Calculations on AlSeBr (space group P3m1) with r2SCAN+D4 yield a V/N of 27.6 Å^3/atom. Calculations on CoNa4O4 (space group Cmcm) with DFT-r2SCAN yield a net magnetic moment μ of 0.00 μB per atom. Calculations on MoNbLaNaO6 (space group P21) with DFT-r2SCAN yield a V/N of 12.6 Å^3/atom. Calculations on NiCs2HPO5 (space group Cc) with a learned potential, on a structure that the potential relaxed and DFT didn't yield a MLIP-relaxed volume (no DFT relaxation) of 17.07 Å^3/atom, a formation energy from a machine-learning potential on its own relaxed structure without DFT relaxation of -2.024 eV/atom and a MLIP energy above competing phases (MLIP-relaxed structure, no DFT relaxation) of 47 meV/atom. With DFT-r2SCAN, we obtain for Lu2Re2Al (space group Cmmm) a heat of formation of -0.03 eV/atom. With r2SCAN+D4, we obtain for Y2GeI2 (space group R-3m) a calculated density of 5.08 g cm⁻³ and an energy relative to competing phases of -58 meV/atom. Calculations on HfPbBa2O6 (space group Fm-3m) with DD-r2SCANH with spin-orbit coupling yield a calculated E_gap of 4.78 eV. Calculations on Fe4Ba4O9F2 (space group P2) with DFT-r2SCAN yield a largest local moment of 3.62 Bohr magnetons, a μ0M of 0.00 T and an energy gain of the FM state over the most stable alternative spin configuration of -370.7 meV per magnetic atom. Calculations on NiCs2Br6 (space group P63mc) (no spin) with r2SCAN+rVV10 yield a calculated density of 4.71 g cm⁻³ and an atomization energy per atom of 2.85 eV/atom. With r2SCAN+rVV10, we obtain for TiZrF6 (space group R-3) a heat of formation of -3.71 eV/atom. Calculations on AlPt2Li (space group Fm-3m) with DFT-r2SCAN yield a V/N of 13.3 Å^3/atom. Calculations on Cu2CaSiS4 (space group Pc) with DFT-r2SCAN yield a V/N of 20.1 Å^3/atom. Calculations on K2MgSnS4 (space group I-4) with DFT-r2SCAN yield a V/N of 28.1 Å^3/atom. Calculations on Be3Mn3S2O12 (space group Ia-3d) with r2SCAN+U yield a calculated density of 4.34 g cm⁻³ and an energy relative to competing phases of 357 meV/atom. Calculations on Li6Cd3As4 (space group P-42m) with DFT-r2SCAN yield a net magnetic moment μ of 0.00 μB per atom. With r2SCAN+D4, we obtain for Bi2Ge2PoTe4 (space group R3m) a calculated smallest direct bandgap minus fundamental bandgap of an isolated layer of 0.18 eV, an ionisation energy of a free-standing layer of 4.79 eV, a vacuum level difference across the freestanding monolayer of 1.07 eV, a calculated bulk-to-monolayer band-gap widening of 0.15 eV and a net magnetic moment per unit area of a freestanding monolayer of 0 μB per nm².